First-principles data

Formula	Symmetry	Method	N-type doping limit below the conduction-band bottom [eV]
monoclinic Ge$_4$SSe$_3$	Pm	the study of doping limits (r2SCAN+rVV10, against HSE06's band edges)	0.58